HSE06 gives monoclinic RbLaMg4As4 (space group C2/c) a calculated smallest direct band-gap energy Eg,dir of 1.74 eV.

HSE06 predicts that tetragonal MgZn2BeTe4 (space group I-42m) has a calculated band-gap energy of 2.75 eV.

PBE predicts that tetragonal Cr3O2F4 (space group P42/mnm) has a net magnetic moment μ of 0.42 Bohr magnetons per atom.

HSE06 predicts that tetragonal LiScSe2 (space group P42/mmc) has a calculated band-gap energy of 1.64 eV.